Simulation summary

optB88-vdW//rev-vdW-DF2 gives the reaction cyclo[C(CH2CH3)CH2CH2CHCH]* → EtCpH* + H* on Ni(111) (EtCpH: 1-ethylcyclopentadiene) (remark: not checked against measurements) a reaction energy at infinite separation of the adsorbed species of -0.21 eV.
DFT-HSE06 gives Zr incorporated on the C sublattice in 3C-carborundum a distance between Zr and its nearest neighbor Si in the +4 charge state of 2.35 Å, a displacement of Zr from the lattice site in charge state +4 of 1.08 Å, a distance between Zr and its nearest neighbor Si in the +3 charge state of 2.36 Å, a displacement of Zr from the lattice site in charge state +3 of 1.02 Å, a distance between Zr and its nearest neighbor C in the +2 charge state of 2.18 Å and a displacement of Zr from the lattice site in charge state +2 of 1.27 Å.
r²SCAN+rVV10 gives the reaction Li* + F* + SiBr4(g) → LiBr* + SiFBr3(g) at a top Li atom (originally bonded to 5 F) on (100) facet of LiF (surface area of 1.18 nm² per cell) (remark: not checked against measurements) a reaction energy for uptake of the ligand of -0.22 eV.
LAK with a full core hole on r²SCAN geometries predicts that an O atom (of a hydroxyl; neighbours In at 2.10 Å (which has 4 O), In at 2.13 Å (5 O); H at 0.983 Å; 0.98 Å from the defect) at interstitial H (charge +1; as a hydroxyl; nearest metals In at 2.7 Å, In at 2.8 Å, In at 3.1 Å, In at 3.2 Å and In at 3.2 Å) in amorphous In$_2$O$_3$ (1 eV broadening applied, energy calibrant: measured ZnO peak) (remark: not checked against measurements; a learned potential made the glass; includes a lasting rearrangement of the glass) has an O K-edge absorption cross section at the 1st of 3 peaks of 0.70 Mb, a peak absorption cross section at the oxygen K edge (2nd peak out of 3) of 1.46 Mb and a maximum cross-section of the 3rd of 3 peaks in the O K-edge absorption spectrum of 0.54 Mb.
DFT-HSE06 predicts that substitutional W on the N site (W_N) in freestanding monolayer h-BN (remark: such sites, shapes and spins missed their lab check) has a shortest W–B interatomic distance at charge -1 of 2.09 Å and a Bader (QTAIM) charge of the W atom, q = -1 of 0.02 e.
HSE06 on r²SCAN geometries gives an H atom (neighbours Ga at 1.79 Å (which has 5 O), In at 1.97 Å (5 O); nearest O at 2.45 and 2.56 Å) at an O vacancy holding one H (charge 0; as H on metal; the missing O was bonded to 2 In and 1 Ga; nearest metals In at 2.0 Å, Zn at 2.2 Å, Zn at 2.6 Å, Zn at 2.7 Å and Ga at 2.9 Å) in a-InGaZnO$_4$ obtained at a quenching rate of 270 K ps⁻¹ (remark: a learned potential made the glass; it may ionize in a larger cell) a s-orbital spin population in the atom's PAW sphere of 0.007 electrons.
LAK gives GeLiZn in P$\bar{6}$m2 (r2SCAN-relaxed structure) a ρ₀λ product along a (constant mean free path approximation) of 20.2 ×10⁻¹⁶ Ω m², a ρ₀λ product along c (constant mean free path approximation) of 51.8 ×10⁻¹⁶ Ω m² and a constant-mean-free-path ρλ (harmonic mean over the three principal axes) of 25.3 ×10⁻¹⁶ Ω m².
transition-state theory on rev-vdW-DF2//r²SCAN+rVV10 (no better than guessing on published processes) gives the initial uptake of HfCl4 after the inhibitor acetic acid (100 Pa; a layer with a one-molecule gap in each cell wherever it stays) on clean Pt(111) compared with amorphous SiO$_2$ with an OH density of 4.1 nm⁻² (precursor pressure at the surface 10 Pa) (remark: this method missed its lab check on sticking probabilities; first steps on ideal surfaces, not a film's selectivity; one patch of a glass that a learned potential made; the slab has a lower form; this approach missed its lab check on selectivity; uptake on Pt(111) is rough; uptake on SiO2 may be too low) a lg of the substrate-to-substrate uptake rate ratio, Pt(111) divided by SiO$_2$, T = 150 °C of 1.0.
LDA on r²SCAN+rVV10 geometries predicts that a free-standing (001) film of 6 cation layers cut from polar orthorhombic (Pca21) HfO2 (polar axis c, 1×2 cell, with 2 × (OH⁻ added on the positive face and H⁺ added on the negative face), doped with 1 Ta for Hf and 1 N for O per 52 Å² cell, dopants in the outermost cation layer at the polarization's positive face) (remark: not checked against measurements; includes a lasting rearrangement of the host) has a solution energy (taking up monoclinic TaON and giving off monoclinic HfO2) of -0.541 eV per Ta.
scalar-relativistic r²SCAN gives a two-atom system of uncharged Al and Te in free space (spin treatment: unrestricted, state: lowest found) a total spin squared ⟨S²⟩ at an interatomic distance of 1.1 Å of 0.75, a total spin squared ⟨S²⟩ at an interatomic distance of 1.2 Å of 0.76, a total spin squared ⟨S²⟩ at an interatomic distance of 1.3 Å of 0.76, a total spin squared ⟨S²⟩ at an interatomic distance of 1.4 Å of 0.76, a total spin squared ⟨S²⟩ at an interatomic distance of 1.5 Å of 0.76 and a total spin squared ⟨S²⟩ at an interatomic distance of 1.6 Å of 0.76.
r²SCAN+rVV10 predicts that a free-standing (110) film of 8 cation layers cut from polar orthorhombic (Pca21) HfO2 (polar axis c, with 4 H2O taken up on each face per 36 Å² cell) (remark: not checked against measurements) has an energy measured from the monoclinic (P21/c) bulk and a reservoir of free H$_2$O at 0 K of -149.4 meV per cation and a relative energy of the parent bulk polymorph, referenced to bulk monoclinic P21/c of 44.8 meV per cation.
RPBE//r²SCAN+rVV10 gives the removal of one surface atom as AlF3(g) on α-Al$_2$O$_3$(0001) bearing 15.3 bridging OH groups per nm², after uptake of 2.9 HF per nm² (surface area of 1.37 nm² per cell) (remark: not checked against measurements; a rebuilt layer, which a real surface needn't reach; an upper bound) a ΔE$_{rem}$ (minimum over sites found, any ligands supplied by the surface) of 5.06 eV.
r²SCAN molecular dynamics predicts that one impact of a neutral 25 eV He atom on bare W(100) (incident along the normal, on a line that passes 0.53 Å from W at the top and 1.73 Å from W 1.5 Å below the top, slab at 0 K, at the moment of the greatest force on the projectile) (remark: one trajectory, not a mean) has a net force on the projectile of 87.8 eV/Å, an instantaneous distance of the projectile from the nearest tungsten atom of 1.04 Å, a signed depth of the projectile from the uppermost host atom (positive downward) of -0.84 Å and a projectile's kinetic energy of 5.86 eV.
r²SCAN on r²SCAN+rVV10 geometries gives a Zr atom (in C2H7NOZr; bonded to O and N, and to 3 O of the surface) of the adsorbed product of the step (O)2Zr(NMe2)2* + H2O → (O)2Zr(NMe2)(OH)* + HNMe2 (earlier: Zr(NMe2)4 binds at O-H and loses NMe2 as HNMe2, then the grafted group loses NMe2 as HNMe2 to another O-H) on hydroxylated ($\bar{1}$11) surface of monoclinic ZrO$_2$ with 4.5 bridging OH groups per nm² (adsorbed at a surface density of 0.75 × 10¹⁴ per cm²) (remark: the product may have lower forms) a Bader atomic charge q(Zr) in the electronic ground state of 2.57 e, a Bader charge on Zr in the core-hole state, including the charge of the hole of 2.62 e and a core-hole-induced increase in the adsorbate's Bader electron count (overestimates CT) of 0.61.
PBE0-D3(BJ)//ωB97X-D3(BJ) predicts that the gas-phase dissociative ionization e⁻ + GaCl2(PH3) → GaCl2 + PH3⁺ + 2 e⁻ (remark: not checked against measurements) has a thermodynamic energy threshold E$_{thr}$ at 0 K of 10.23 eV.
DFT-HSE06 gives Cl migration by the interstitial mechanism in C in Fd-3m (path: the lowest for long-range travel, charge +1) (remark: the same calculation in r2SCAN missed its lab check) a migration volume ΔV$_m$ = ∂E$_m$/∂P of 0.0 Å^3, a rate of change of the diffusion barrier with equibiaxial tensile strain in the (001) plane, lowest value over orientations of -183 meV/%, a maximum ∂E$_m$/∂ε$_{biax}$ over orientations, (001) plane, tensile strain positive of 331 meV/%, a lowest (signed) strain coefficient of the migration energy among orientations, under uniaxial tension along [110] of -127 meV/% and a highest change in migration barrier per unit tensile strain over all orientations, uniaxial stress along [110] of 281 meV/%.
CCSD(T)//ωB97X-D3(BJ) gives the gas-phase dissociative electron attachment e⁻ + AlMe(NH2) → Al(NH2) + CH3⁻ (remark: not checked against measurements) a thermodynamic energy threshold E$_{thr}$ at 0 K of 1.56 eV.
r²SCAN with semicore states gives an O atom (bonded to 2 Ga and 1 Zn at 1.83 to 1.94 Å) (the lower in coupling of 2 such) in amorphous InGaZnO_x (In/Ga/Zn molar ratio 3/1/2) (quenched, defect-free, sample ID 4) (remark: such values missed their lab check; a learned potential made the glass) an electric quadrupole coupling constant C_Q of the O-17 nucleus of 4.91 MHz.
PBEsol ΔSCF on HSE06 geometries gives an O atom (bonded to 1 Si at 1.69 Å, 1 Zr at 2.17 Å and 1 Hf at 2.24 Å; 3.7 Å from the defect's centre; 1.2 Å into the orthorhombic Hf0.5Zr0.5O2 from the interface) at an O vacancy (charge +2; 2.1 Å into the amorphous SiO2 from the interface) in a stack of orthorhombic-phase (100) Hf$_{0.5}$Zr$_{0.5}$O$_2$ on top of a-SiO$_2$ (remark: atoms' shifts narrowly missed their lab check; one small model of the interface; the alloy is an ordered stand-in; includes a wider rearrangement of the stack) a change in the same atom's O 1s binding energy on introducing the defect of 0.82 eV, an initial-state part of the defect-induced O 1s BE shift (same atom, with vs. without the defect) of 0.39 eV and a screening part of the defect-induced O 1s core-level shift (same atom, with vs. without the defect) of 0.43 eV.
ωB97M-V/SMD//B3LYP-D4 with 12 explicit outer waters gives the formation of [SeO$_4$]²⁻(aq) and H⁺(aq) from [SeO$_3$(OH)]⁻(aq) (remark: this method missed its lab check; the method's mean absolute error on like measurements is 1.6 log units) a dissociation constant (pKa, 25 °C) of 2.4 and a standard-state reaction Gibbs free energy (25 °C) of 13.9 kJ/mol.
DFT-HSE06 gives a Si dangling bond (backed by two Si and one O) near the interface of SiO2 on Si(001) (model 3) (in the silicon, 0.8 Å away from interface 2) (remark: one site in one model; this method failed its lab check) an energy of the +1/0 charge transition level above the valence-band maximum of silicon of 0.55 eV.
rev-vdW-DF2 predicts that CH$_2$CO(ads) on Ru(10$\bar{1}$1) (remark: this method missed its lab check on binding energies) has an adsorption Gibbs free energy ΔG$_{ads}$(T, p) at T = 200 °C and p = 10 Pa, harmonic approximation of -1.18 eV, an adsorption Gibbs free energy ΔG$_{ads}$(T, p) at T = 300 °C and p = 10 Pa, harmonic approximation of -0.90 eV and an adsorption Gibbs free energy ΔG$_{ads}$(T, p) at T = 400 °C and p = 10 Pa, harmonic approximation of -0.62 eV.
transition-state theory on HSE06-D3(BJ)//r²SCAN+rVV10 predicts that the reaction imidazole → N2C3H3* + H* (by N-H scission, opening one of the surface's Si-O bonds) on methylated amorphous SiO$_2$ as a model for SiOCH, with 2.8 Si–CH$_3$ nm⁻² and 1.4 OH nm⁻² (A = 1.45 nm², P = 10 Pa) (remark: r2SCAN+rVV10 missed its lab check on sticking probabilities; a lower path may exist; one patch of a glass that a learned potential made; the product can fall back, so it assumes a further step that takes 1 s; the slab may have a lower form; with estimated vibrations) has a log10 of net reaction events per site per second at 150 °C, disregarding competing reactions of -24.5, a log10 of net reaction events per site per second at 250 °C, disregarding competing reactions of -22.3, a log10 of net reaction events per site per second at 350 °C, disregarding competing reactions of -20.9 and a log10 of net reaction events per site per second at 450 °C, disregarding competing reactions of -19.9.
LAK gives Li in Fm-3m (r2SCAN structure) a ballistic conductance per unit area across the (001) plane of 0.745 ×10¹⁵ S/m², a ballistic conductance per unit area across the (110) plane of 0.796 ×10¹⁵ S/m² and a ballistic conductance per unit area across the (111) plane of 0.781 ×10¹⁵ S/m².